formula & system & functional & remark & result \\
\hline
dissociation of adsorbed Ir(CH2CHCH2) into adsorbed Ir(CH2CHCH) and H on Ir(111) & - & harmonic transition-state theory on r2SCAN+rVV10//rev-vdW-DF2 & the same calculation in rev-vdW-DF2 missed its lab check on barriers & log₁₀ of the forward rate constant k_f (s⁻¹) at 200 °C 4.5; log₁₀ of the forward rate constant k_f (s⁻¹) at 300 °C 5.8; log₁₀ of the forward rate constant k_f (s⁻¹) at 400 °C 6.8; log10 k_b (s⁻¹ per site, unit coverages) at 300 °C 7.3 \\
oxygen vacancy in amorphous In–Ga–Zn–O (In:Ga:Zn = 2:1:1) & 171-atom sample no. 2 & DD-PBE0 & a learned potential made the glass; not checked against measurements; corrected for the glass's own relaxation & macroscopic migration barrier, highest saddle on the easiest long-range path minus deepest-site energy, q = +2 1.07 eV \\
HfO2:Sc (6.25 cat%) in the monoclinic P21/c phase with compensating V_O on 1.56% of sites & clamped to the polar phase's (111) plane at -2% biaxial strain, in its own lowest orientation, one quasi-random Hf30Sc2O63 cell & r2SCAN+rVV10 & the monoclinic phase is strongly distorted & effective number of nearest neighbors of Sc 5.6; mean bond length of scandium atoms 2.091 angstrom; effective number of nearest neighbors of Hf 6.4; mean bond length of hafnium atoms 2.108 angstrom; effective number of nearest neighbors of O 3.3; mean bond length of oxygen atoms 2.111 angstrom \\
the 180° domain wall on (010) in polar orthorhombic (Pca21) HfO2 & with the tetragonal pattern reversed and the polar layers in register, which is locally Pbca, at +2% biaxial strain across the polar axis & PBEsol & not checked against measurements & domain wall energy density 11.9 mJ/m²; wall-migration energy barrier for a single step of the entire wall, with O moving across the cation plane 248.4 mJ/m²; change in polarization across the wall, with oxygen crossing the cation plane 140.6 μC cm⁻² \\